DFT results

When Mg2Zn2STe2Se (space group Pm) is calculated with PET-MAD-S 1.6 (machine-learned potential), the speed of sound (shear waves, polycrystal) is 2.237 km s⁻¹ and the θ_D from elastic constants is 249.4 K.

We ran PBEsol on tetragonal Ti4NbCo3 (space group P4/mmm) and found that its speed of sound (shear waves, polycrystal) is 2.274 km s⁻¹ and its θ_D from elastic constants is 319.2 K.

We ran PBEsol on trigonal InGa4AlP6 (space group P3m1) and found that its speed of sound (shear waves, polycrystal) is 3.421 km s⁻¹ and its θ_D from elastic constants is 410.2 K.

When tetragonal MoFe2GaN (space group P4/mmm) is calculated with PBEsol, the speed of sound (shear waves, polycrystal) is 3.778 km s⁻¹ and the θ_D from elastic constants is 555.0 K.